Simulation summary

When Sn$_2$PbCd$_2$S$_5$ (C2/m, no. 12) is calculated with DFT-HSE06 (remark: doubtful: the cell and its end members may not have kept one structure), the energy of mixing ΔE$_{mix}$ (reference states: Pb$_3$Cd$_2$S$_5$ and Sn$_3$Cd$_2$S$_5$, both in space group C2/m) is -1.044 meV per atom.